Simulation summary

We ran r2SCAN+rVV10 on a Si dangling bond (backed by two Si and one Ge, a model of the Pb1 centre) near the interface of SiO2/Si0.75Ge0.25(001) strained to Si (1.0 Å into the Si0.75Ge0.25 from interface 1, total charge 0, reaction: Si-F + H2O → Si-OH + HF) (remark: one path at one site in one model; a higher saddle may be missing; not checked against measurements) and found that its forward barrier height is 1.38 eV and its back-reaction barrier, Eb,rev is 1.00 eV.
We ran DFT-r2SCAN on a-InGaZnO (In:Ga:Zn = 2:1:2) with one O atom replaced by F (O site with d(O–Zn) = 1.97 Å and d(O–In) = 2.04, 2.09 Å in the defect-free cell) (remark: a learned potential made the glass; not checked against measurements; one site in one model) and found that its Fermi level, counted upwards from the conduction band minimum, at which the ion takes two electrons and parts into a neutral O vacancy and a distant ion (charge +1) is 1.04 eV.
We ran B3LYP-D4/C-PCM on the fourth transition state (TS4) of water attack on the Si-O bond of the SiO2 model cluster SiF3-OSi(OH)3 in aqueous solution (1 further explicit water, in pure water, associative path; at this point: Si-O breaks) and found that its r(Si–O_leaving) is 2.097 Å and its imaginary-mode frequency νi (magnitude) is 58 cm^-1.
We ran BEEF-vdW on rev-vdW-DF2 geometries on an ordered monolayer of the silanetriol C8H20O3Si (O-H* + R-Si(OH)3 → O-Si(OH)2R* + H2O, R = octyl) on hydroxylated rutile SnO2(110), with 4.7 terminal OH and 4.7 bridging OH per nm² (remark: this kind of calculation missed its lab check; sensitive to the slab's thickness; the silanes aren't cross-linked) and found that its energetically most favourable coverage on a per-molecule basis, of 3.11 and 4.66 is 3.11 molecules/nm².
We ran RPBE on r2SCAN geometries on the recoil ejection of N from the surface of bare β-Si3N4(10-10) (kick along the outward normal to the N atom, which has 3 N-Si bonds to the surface and lies 0.02 Å below the highest atom, 1.32 nm² cell at 0 K) (remark: not checked against measurements) and found that its ΔE for removal of neutral N to infinity (all atoms frozen) is 9.24 eV.
We ran DFT-HSE06 on an O vacancy with added NH near the interface of orthorhombic HfO2(100) on amorphous SiO2 (0.3 Å into the orthorhombic HfO2 from interface 1) (remark: one site in one model; the passivant doesn't stay bonded at the defect; its depth differs with its charge) and found that its total spin moment in charge state +3 is 1 μ_B and its Hirshfeld spin on the main spin-bearing atom, N, q = +3 is 0.56 μ_B.
When a Zn atom (bonded to 4 O; 2.50 Å from the defect) at interstitial H (charge +1; as a hydroxyl; nearest metals In at 2.5 Å, Zn at 2.5 Å, Zn at 2.6 Å, Zn at 2.8 Å and Zn at 2.8 Å) in amorphous In-Zn oxide (In:Zn = 1:5) is calculated with DFT-r2SCAN (remark: not checked against measurements; a learned potential made the glass; includes a lasting rearrangement of the glass; without the cell's charged background, about 0.2 eV higher per unit of positive charge; with the core hole its sign may differ), the Zn 1s binding energy shift in the initial-state approximation, relative to the Zn mean in the pristine film is 0.29 eV and the initial-state zinc 1s core-electron binding energy minus that of the same atom without the defect is -0.05 eV.
We ran DFT-r2SCAN on selenium incorporated on the carbon sublattice in 4H-silicon carbide (4H polytype, +2 charge state, C site with 4 Si neighbors at 1.89 Å) (remark: such values missed their lab check) and found that its initial-state C 1s BE shift vs. the perfect crystal (avg. of 9 atoms, 3.1 Å from defect center) is 0.91 eV and its initial-state C 1s BE shift vs. the perfect crystal (avg. of 3 atoms, 3.2 Å from defect center) is 0.93 eV.
We ran PBE0-D3(BJ)/SMD//B3LYP-D4 on the aqueous cleavage of the Si-F bond of Si(SiH3)3-F (a cluster model of silicon after a halogen's etch) by water (4 further explicit waters, in pure water, associative path) (remark: this method missed its lab check) and found that its Gibbs free energy of association of the separated reactants into the reactant complex at 25 °C is 25.9 kJ mol⁻¹, its Gibbs free energy of the first intermediate (adduct) relative to the separated reactants at 25 °C is 38.2 kJ mol⁻¹, its G_rel of intermediate 2 (adduct, 25 °C, reference: reactants at infinite separation) is 75.1 kJ mol⁻¹ and its product-complex free energy at 25 °C, referenced to the free reactants is 25.1 kJ mol⁻¹.
We ran r2SCAN+rVV10 on the band of the symmetric C-H stretch of CH3 bonded to N (5 modes per cell) at the reacting site after the step Hf(NMe2)4 → Hf(NMe2)3* + NMe2* on Ir(111) (clean) (supercell cross-section 1.0 nm²) (remark: not checked against measurements; the product may have lower forms) and found that its IIR per cell (E ⊥ surface) is 86 km/mol.
When an O atom (bonded to 1 In and 2 Ga; 2.94 Å from the defect) at interstitial H (charge +1; as a hydroxyl; nearest metals Ga at 2.5 Å, Ga at 2.5 Å, Ga at 2.8 Å, Ga at 2.8 Å and In at 3.0 Å) in non-crystalline In–Ga–Zn oxide with [In]:[Ga]:[Zn] = 1:4:1 is calculated with LAK on r2SCAN geometries (remark: such values missed their lab check; a learned potential made the glass), the nuclear quadrupole coupling constant C_Q of ¹⁷O is 4.34 MHz.
When the reaction O-Ta(NMe2)4* + O3 → O-Ta(NMe2)3(NMeCH2-OOOH)* (oxidant's insertion; following O-H* + Ta(NMe2)5 → O-Ta(NMe2)4* + HNMe2; the grafted Ta is bonded to one O of the surface) on hydroxylated α-cristobalite SiO2(101) with 4.9 single silanols per nm² (periodic surface cell, 1.63 nm²) is calculated with r2SCAN+rVV10 (remark: an electron probably moves on adsorption; the surface has already gained unpaired spins), the difference in zero-point energy between the transition state and the adsorbed state is -0.02 eV and the ZPE correction to the adsorption energy of the unreacted adsorbed state is 0.03 eV.